Simulation summary

1. RuCu8 (space group I4/mmm), at 9 GPa: HSE06 calculated electronic band gap 0.0 eV
2. KHS (space group P1): HISS calculated electronic band gap 3.0 eV
3. L10 MnPd (space group P4/mmm), -0.5% biaxial strain in the (001) plane: PBEsol+DMFT calculated electronic band gap 0.0 eV
4. CdGa4P4Se (space group R3m): HISS+SOC calculated electronic band gap 2.4 eV
5. GeS2 (germanium disulfide) (space group #122), -1.2% biaxial strain parallel to (110): HSE06 calculated electronic band gap 3.8 eV; vs experimental value: unstrained GeS2 (amorphous): optical gap = 3.15 eV
6. ZnSe (zinc selenide) (space group #136): HSE12s calculated electronic band gap 2.7 eV; vs experimental value: ZnSe (sphalerite, F-43m): band gap = 2.58 eV (at Γ)
7. LaAuPb (space group P63mc): HSE06 calculated electronic band gap 0.0 eV
8. tetragonal silicon disulfide, (110) plane strained biaxially by +1.6%, remaining dimensions unchanged: M06 calculated electronic band gap 5.1 eV
9. CaCo2As2 (space group #164): MS-B86bl calculated electronic band gap 0.0 eV
10. InGa2AlSb4 (space group Amm2): B3LYP calculated electronic band gap 1.0 eV
11. ordered BaTe0.5S0.5 (space group #123): B1WC calculated electronic band gap 2.6 eV
12. Ru5Pt3 (space group #187): HSE06 calculated electronic band gap 0.0 eV
13. Rb2AgAlCl6 (space group Fm-3m): LDA calculated electronic band gap 2.0 eV
14. Y2Ti2GeSi (space group P4mm): HSE06 calculated electronic band gap 0.0 eV
15. Sn3S5Se (space group #157), (0001) plane strained biaxially by +1.5%, remaining dimensions unchanged: TASK calculated electronic band gap 2.0 eV
16. Y2AuCu (space group P4/mmm): LDA calculated electronic band gap 0.0 eV
17. MgP4 (magnesium tetraphosphide) (space group #14): HSE06 calculated electronic band gap 1.2 eV
18. Ba2SiO4 (barium orthosilicate) (space group #139): sX-LDA calculated electronic band gap 4.3 eV
19. Y2CuIn (space group Fm-3m): WC calculated electronic band gap 0.0 eV
20. Ta6O (space group #12), -2.4% biaxial strain parallel to (001): r2SCAN calculated electronic band gap 0.0 eV
21. MoW2N6 (space group #21): HSE06 calculated electronic band gap 1.3 eV
22. Sc2Te3 (scandium(III) telluride) (space group #148): DD-r2SCANH+SOC calculated electronic band gap 0.7 eV
23. MgPdF6 (space group Fm-3m): DD-RSH-CAM calculated electronic band gap 8.0 eV
24. BaGeP2Se8 (space group #12): HSE06 calculated electronic band gap 0.0 eV
25. ScIn2N3 (space group #164), -1% biaxial strain parallel to (0001): QSGW calculated electronic band gap 2.5 eV
26. Ga5BN6 (space group #156): HSE06 calculated electronic band gap 3.3 eV
27. ScHfP2 (space group #141): LDA calculated electronic band gap 0.0 eV
28. Hf2PdCu3 (space group P4mm): MS-B86bl calculated electronic band gap 0.0 eV
29. Cs2RhF5 (space group #123): HSEsol calculated electronic band gap 2.6 eV
30. In2Te5 (diindium pentatelluride) (space group #12): LDA calculated electronic band gap 0.5 eV
31. Mo5Ru3 (space group #123), using the Ta5Ru3 cell parameters: HSE06 calculated electronic band gap 0.0 eV
32. L12 TiRh3, +1.5% axial strain in the [001] direction: HSE06 calculated electronic band gap 0.0 eV; vs experimental value: unstrained TiRh3 (Pm-3m): band gap = 0 eV (a metal, no gap)